DFT-r2SCAN gives ottemannite (Sn2S3) an incompressibility of 22 GPa. DFT-r2SCAN gives the (20-23) surface of alpha-Ti (P63/mmc) a surface energy per unit area of 2.1 J/m2. Measurements on Ti (P63/mmc) find a mean surface energy of 1.7 J/m². r²SCAN+rVV10 gives RhIr4 (#87) a mean atomic volume of 14 Å3/atom. DFT-r2SCAN gives Ti3V3N (#227) an incompressibility of 180 GPa. DFT-PBEsol gives V3Cr4 (#160) a mean atomic volume of 12 Å3/atom. r²SCAN+rVV10 gives a (122) slab of PbTiO3 (#38) a surface energy per unit area of 1.2 J/m2. r²SCAN+rVV10 predicts that Zr2GeTe (#160) has a particle elongation (Gibbs–Wulff construction) of 1, an equilibrium crystal shape (ECS) flatness of 1.127, a relative area of the most exposed facet family in the Wulff construction of 64 %, an average surface energy of the equilibrium crystal shape of 1.23 J/m2, an E_f of a 5 nm nanoparticle of -0.754 eV/atom and a sphericity Ψ of the equilibrium particle shape of 0.88. DFT-r2SCAN predicts that LaNi3Rh2 (#65) has an enthalpy of formation of -0.3 eV/atom. DFT-r2SCAN gives the (111) surface of Ni7Pd (Fm-3m) a surface energy per unit area of 1.9 J/m2. DFT-r2SCAN gives a (100) slab of ScFeAl (#38) a r2SCAN molecular adsorption energy of CH4 of -0.15 eV. r²SCAN's bands and phonons, by Fröhlich's formula gives dolomite-type MgSn(BO3)2 a dimensionless Fröhlich carrier–phonon coupling (greater of αe and αh, r²SCAN phonons) of 5.2. DFT-r2SCAN predicts that ScPtCu2 (#59) has an enthalpy of formation of -0.6 eV/atom. DFT-r2SCAN gives gallium dissolved at low concentration in W2C (#162) a Ga solution energy E_sol of 1.63 eV, a Ga dissolution enthalpy under solute-saturated conditions of 1.74 eV and a Ga solute misfit volume ΔV of 0.1 Å3. DFT-r2SCAN gives CuMn2O4 (I41/amd) an enthalpy of formation of -1.7 eV/atom. r²SCAN+rVV10 gives a (100) slab of MgSi2B2O8 (#2) an ionisation energy of 7.6 eV. a search for hops corrected in HSE06 (with a learned potential, which alone relaxed some or all structures) gives SrPd3O6 (#65) a HSE06 migration barrier of interstitial Cu along the lowest-energy path of 0.536 eV. r²SCAN+rVV10 gives VIn3Al8Sb12 (#1) a largest atom-resolved magnetic moment of 2.09 μ_B, a saturation magnetization of 0.00 T and an energy by which FM order is favored over the best competing order of -4 meV per magnetic atom. DFT-r2SCAN gives Ho6Ni2Ga (Immm) (remark: 4f levels left out) a calculated electronic band gap of 0.0 eV. the study of adsorption in HSE06 (starting from r²SCAN's structures) predicts that a (110) slab of Sr2La2O5 (#63) has a HSE06 adsorption energy of F of 0.324 eV. DFT-r2SCAN predicts that a (131) slab of Sc3PN (#63) has a surface energy per unit area of 1.3 J/m2. r²SCAN+rVV10 predicts that Zr5GeSb3 (P63/mcm) has an enthalpy of formation of -0.9 eV/atom. DFT-r2SCAN predicts that Ba2SrMoO6 (#14) has an enthalpy of formation of -2.9 eV/atom. DFT-HSE06 gives CaAl2H8 (#14) an enthalpy of formation of -0.2 eV/atom. DFT-r2SCAN gives ZrCuSiP (P4/nmm) an enthalpy of formation of -0.8 eV/atom. DFT-r2SCAN predicts that ordered Hg0.25Zn0.75Se (#215) has a volumetric mass density of 6.10 g/cm³, a decomposition energy ΔEd (compound minus competing phases) of 17 meV/atom and a cohesive energy (E_coh) of 2.56 eV/atom. DFT-r2SCAN gives Zr4NbNi4P4 (#87) an incompressibility of 187 GPa. RPBE gives a (010) slab of Cu2ZnIn2S5 (#8) (remark: on (010), next to In and S) a RPBE dissociative adsorption energy of H2 (adjacent fragments) of 0.06 eV. r²SCAN+rVV10 predicts that FeAl15Sb12As4 (#160) has an incompressibility of 61 GPa. DFT-r2SCAN gives CdGe2O5 (#2) a magnetic moment per atom of 0.0 Bohr magnetons per atom. r²SCAN+U predicts that ScV2O6 (#1) has an enthalpy of formation of -2.8 eV/atom. DD-r²SCANH with spin-orbit coupling gives CaY2O4 (#227) a smallest vertical gap relative to the band gap Eg, both from DD-r2SCANH of 0.10 eV. r²SCAN+rVV10 predicts that a (001) slab of Pb4CrSn11Te16 (#139) has a surface energy per unit area of 0.3 J/m2.